First-principles data

[r2SCAN] RaMg2H6 (P4/mmm): electron effective mass in the ab plane = 0.37 m0, conduction-band effective mass along c = 0.50 m0
[r2SCAN] Nb12PtAl3 (Pmmm): DOS at the Fermi level (SOC included) = 1.09 per eV per atom, E_coh (SOC) = 6.07 eV atom⁻¹
[r2SCAN+rVV10] Cs2CeI4Br2 (C2/m): barycentre of the filled part of the I 5p band referenced to the valence band edge E_v = -1.15 eV, Br 4p electron count per atom (filled states) = 5.4, barycentre of the filled part of the Br 4p band referenced to the valence band edge E_v = -1.76 eV
[r2SCAN+U+rVV10] Sn2VI6 (C2/m): average electron effective mass = 1.20 m0